Q: What does r2SCAN+rVV10 give for ordered ZrSe2.5S0.5 [#2]?
A: The calculated VBM–CBM gap is 0.79 eV.

Q: What does HSE06 give for thortveitite-type Mn2P2O7?
A: The calculated VBM–CBM gap is 5.33 eV.

Q: What does HSE06 give for Cu2PtCl6 [#12]?
A: The calculated VBM–CBM gap is 2.17 eV.

Q: What does r²SCAN give for antiperovskite Mn3PdN [#221]?
A: The calculated VBM–CBM gap is 0.00 eV.